DFT results

Compound; Symmetry; Case; Theory; Mean distance from the Ru site to its 12 nearest neighbours [Å]
Mn2Ru2PtNi3; C2/m, No. 12; -; PBEsol; 2.590
Ru7Ga3; C2/m, No. 12; at the lattice parameters of Fe7Ga3; r2SCAN; 2.596
Co2RuPd; P21/m, No. 11; -; PBEsol; 2.627
Ru6AgCu; C2/m; -; PBEsol; 2.675